DFT results

Q: What does HSE06 give for Al2AsSb (Pmc21)?
A: The formation energy per atom is -0.43 eV/atom.

Task: estimate the PET-OMAD-S (machine-learned potential) result for neutral antisite Te on the S sublattice (next to 4 Cd) in trigonal ordered Cd₀.₇₅Zn₀.₂₅S₀.₇₅Te₀.₂₅ (P3m1, trigonal) (32 atoms per supercell, pure elements as reference).
Answer: energy of formation 0.84 eV